Simulation summary

Compound  Space group  Case  Method  Remark  Result
bilayer GaSe (parallel, AbbA BccB → AbbA CaaC sliding)  -  under a vertical pressure of 4 GPa, sites lettered from the bottom, anions in capitals  r2SCAN+rVV10  not checked against measurements  2D elastic coefficient C12 for an individual layer 20.4 N/m
rhombohedral perovskite lanthanum aluminum oxide  -  substitutional W on the La site  r2SCAN with HSE06 band edges  a charge may not be stable  minimum stable charge q_min -2 e
Ni(CH2CHCH2)Cp adsorbed on Ni/Si-terminated NiSi(111) precovered with 2.6 N(CH3)2 per nm²  -  1.16 nm² cell  RPBE//rev-vdW-DF2  the same calculation in rev-vdW-DF2 missed its lab check on clean surfaces; it binds differently on the clean surface  ΔE_ads relative to the clean surface (positive = weaker adsorption) 1.62 eV
trisilylamine adsorbed on aminated monoclinic HfO2(001), with 3.8 bridging NH2 and 3.8 bridging OH per nm²  -  coverage 0.95 per nm², intact  RPBE-D3//r2SCAN+rVV10  not checked against measurements; the surface is metastable, as it has a lower form  energy of adsorption, negative when adsorption is favorable -0.41 eV
reaction Ir(C2H4)2(acac)* → Ir(C2H4)(acac)* + C2H4* on Ir(211) precovered with 7.7 CO per nm²  -  1.82 nm² cell, acac: acetylacetonate  harmonic transition-state theory on optB88-vdW//rev-vdW-DF2  the same calculation in rev-vdW-DF2 missed its lab check on clean surfaces' barriers; DFT didn't follow the whole path; may be too fast, as any rise to the separated fragments isn't counted  log10 of the forward rate constant in s⁻¹ at 200 °C -0.8; log10 of the forward rate constant in s⁻¹ at 300 °C 1.7; log10 of the forward rate constant in s⁻¹ at 400 °C 3.4; log10 of the unblocked reaction probability per gas-surface encounter at 300 °C (no blocking by the layer) -9.1
rutile TiO2 with 4 Ti replaced by V, plus 1 Ti vacancy, per 12 formula units  -  lowest arrangement found, stress-free, space group P1, the ideal rutile cell's axes a ≤ b  DFT-LDA  the same calculation in PBEsol on the r2SCAN+rVV10 structure missed its lab check  aa component of the electronic dielectric tensor 7.46; ion-clamped dielectric constant along b 7.41; electronic (ion-clamped) permittivity along c 8.46
the aqueous cleavage of the Si-O bond of SiF3-OSiH3 (a cluster model of SiO2) by F⁻  -  1 further explicit water, etchant at 1 mol/L, associative path  ωB97M-V/C-PCM//B3LYP-D4  this method missed its lab check; no saddle was found, so a constrained structure stands in for it; with so few waters the separated reactants lie too high, so the etchant seems too reactive  activation free energy ΔG‡ from the isolated reactants to TS1 at 25 °C (H transfer with formation of the Si-O bond) 24.9 kJ/mol
B–N bond cleavage in B(NH2)2–NHB(NH2)2 (cluster model of BN) by aqueous acid hydrolysis with H3O⁺  -  3 further explicit waters, etchant at 1 mol/L, associative path  r2SCAN-D4/SMD//B3LYP-D4  this method missed its lab check; in ωB97M-V/SMD it lies below a neighboring minimum, so is no barrier from that side  G(TS4) − G(separated reactants) for H transfer at 25 °C -38.9 kJ/mol; Gibbs free energy of TS5 (H transfer) relative to the separated reactants at 25 °C -42.1 kJ/mol
amorphous In-Ga-Zn-O (In:Ga:Zn = 1:3:6)  -  O atom (neighbours Ga at 1.80 Å (which has 4 O), Zn at 1.89 Å (4 O), Zn at 1.95 Å (4 O)), defect-free, quenched sample 8, 1 eV broadening, energy scale calibrated to ZnO's measured peak  LAK with a full core hole on r2SCAN geometries  such values missed their lab check; a learned potential made the glass  O K-edge onset energy (σ = 0.25 Mb) 532.23 eV; centre of gravity of the oxygen K-edge X-ray absorption spectrum over 528–548 eV 538.85 eV; E_peak (O K-edge XAS, peak 1 of 5) 534.9 eV; O K-edge XAS peak position (peak 2 of 5) 537.7 eV; energy of the 3rd of 5 absorption maxima at the oxygen K edge 541.1 eV; location of the 4th of 5 maxima in the O K-edge absorption cross-section 543.5 eV
a shorted capacitor of polar (Pca21) Hf0.5Zr0.5O2 (111) between Pt(111) electrodes  -  6 cation planes thick, ordered alloy, fcc Pt strained to fit the film, abrupt single-domain model, polarization counted from cubic fluorite, with Y in place of all the outermost cations and 1/2 O removed for each outermost cation at its top interface, at the bottom electrode  RPBE on r2SCAN+rVV10 geometries  the same calculation in r2SCAN+rVV10 missed its lab check; an electrode reconstructed; includes any change in the interface's bonding  n-type Schottky barrier for P away from the electrode relative to P toward it -0.05 eV
platinum at the coincidence-lattice interface of rhodium (111) with the oxygen-terminated (0001) face of α-quartz SiO2  -  substituting on the most compressed Rh site, one solute atom per 0.81 nm², matched at 13:4 surface cells, rotated by 13.9°, SiO2 strained by -1.5% and -1.5%  r2SCAN meta-GGA  not checked against measurements; an idealized interface, with no sites tried inside the SiO2  energy of the segregated solute minus that of the solute on a substitutional site in bulk Rh 0.44 eV
gas-phase dissociative ionization e⁻ + PdCpH → PdH + Cp⁺ + 2 e⁻  -  -  B2GP-PLYP-D3(BJ)//ωB97X-D3(BJ)  not checked against measurements  thermodynamic energy threshold E_thr at 0 K 10.48 eV
amorphous In-Ga-Zn-O (In:Ga:Zn = 5:1:3)  -  O atom (neighbours Zn at 1.91 Å (which has 4 O), In at 2.08 Å (5 O), Zn at 2.21 Å (4 O), In at 2.25 Å (6 O); 2.56 Å from the defect) at an O vacancy holding one H (charge -1; as H on metal; the missing O was bonded to 3 In and 1 Zn; nearest metals In at 1.6 Å, In at 2.0 Å, Zn at 2.1 Å, In at 2.7 Å and In at 3.4 Å)  r2SCAN ΔSCF  not checked against measurements; a learned potential made the glass; it may ionize in a larger cell; metals trap two of the electrons, and in HSE06 such forms are almost never as stable as charge +1; without the cell's charged background, about 0.2 eV higher per unit of positive charge  core-electron binding energy shift ΔCEBE of O 1s from the O mean in the defect-free film -0.25 eV
interstitial F at the coincidence interface of tetragonal MoSi2(110) with two sheets of graphene  -  one solute atom per 0.71 nm², matched at 4:13 surface cells, rotated by 13.9°, graphene strained by 2.1% and 1.8%  RPBE+D4  the same calculation in r2SCAN missed its lab check; an idealized interface, with no sites tried inside the graphene  free-surface minus interface segregation energy per solute atom (Rice-Wang, negative = embrittling), with the solute on the MoSi2 fracture surface -1.05 eV
rutile SnO2  P42/mnm  Fe on Sn's site, net spin 3 μB at charge +1 and 4 μB at charge 0  DD-r2SCAN  such values missed their lab check  vertical emission energy for radiative capture of an electron by the defect in charge state +1 2.26 eV; vertical optical transition energy for electron ionization at q = 0 3.89 eV; vertical photoluminescence energy for hole capture at charge 0 0.10 eV; optical ionization energy (vertical) for hole detrapping from charge +1 1.73 eV
orthorhombic Pca2_1 Hf0.5Zr0.5O2 with Al and Ti on 6.25% and 3.12% of the cation sites and compensating V_O on 1.56% of the O sites  -  stress-free, one quasi-random Zr15Hf14Al2TiO63 cell  r2SCAN+rVV10  -  effective CN of Al 5.0; average bond distance of Al to its bonded neighbors 1.905 Å; effective CN of Hf 6.6; average bond distance of Hf to its bonded neighbors 2.124 Å; effective CN of Zr 6.5; average bond distance of Zr to its bonded neighbors 2.133 Å